DFT results

crystal  space group  case  method  work function [eV]
Co3Cu intermetallic  R-3m  (11-20) surface, 3.7 Å film  AM05  4.10
MgIr4 intermetallic  I4/m  (110) surface, 12.9 Å film  DFT-PBEsol  5.20
Zr5Ru  C2/m  (100) surface, 10.2 Å film  DFT-HSE06  3.30
palladium indium antimonide Pd3In2Sb  -  (110) thin film, about 12 Å thick (on the ordered crystal's own axes)  rVV10  4.61
Ru2Ir2CuAl3 intermetallic  R-3m  (10-10) surface, 4.9 Å film  DFT (LDA)  4.92
cobalt titanium sulfide CoTi2S4  C2/m  (001) surface, 15.3 Å film  r2SCAN+rVV10  5.12
Ba4Mg5Y intermetallic  -  (110) thin film, about 12 Å thick (on the ordered crystal's own axes)  DFT-PBEsol  2.63
MgWRh2 intermetallic  P4/mmm  (110) surface, 10.1 Å film  DFT-HSE06  4.44